Simulation summary

Q: What does ωB97X-D3(BJ) give for PtF₆ + AlCl₃ → PtClF₅ + AlCl₂F (gas-phase ligand exchange)?
A: The ΔS‡(298 K, 1 bar) from separated reactants on the triplet surface is -155.1 J/(mol K) and the zero-point vibrational energy (ZPVE) contribution to the enthalpy of activation from the isolated reactants on the triplet surface is 1.2 kJ/mol.

Q: What does ωB97X-D3(BJ) give for the gas-phase silylation Rh(EtCp)(CO)2 + SiH4 → Rh(SiH3)(CO)2 + EtCpH (EtCpH: 1-ethylcyclopentadiene)?
A: The Δ‡S at 298 K and 1 bar (singlet PES, referenced to separated reactants) is -136.8 J/(mol K) and the ZPE contribution to ΔH‡ relative to the separated reactants on the singlet surface is -2.5 kJ/mol.

Q: What does ωB97X-D3(BJ) give for the gas-phase reaction of Rh(CH₂CHCH₂)₃ with (CH₃)₂NNH₂ to form Rh(CH₃N(CH₃)NH)(CH₂CHCH₂)₂ by proton transfer and CH₃CHCH₂ elimination?
A: The Δ‡S at 298 K and 1 bar (singlet PES, referenced to separated reactants) is -201.6 J/(mol K) and the ZPE contribution to ΔH‡ relative to the separated reactants on the singlet surface is -6.3 kJ/mol.

Q: What does ωB97X-D3(BJ) give for the gas-phase reaction Hf(CH3O)(MeCp)2(CH3) + Si(NH2)4 → Hf(NHSi(NH2)3)(MeCp)2(CH3) + CH3OH (second reactant: a molecular model of an amino group; surface modeled: silicon nitride)?
A: The Δ‡S at 298 K and 1 bar (singlet PES, referenced to separated reactants) is -209.0 J/(mol K) and the ZPE contribution to ΔH‡ relative to the separated reactants on the singlet surface is 0.0 kJ/mol.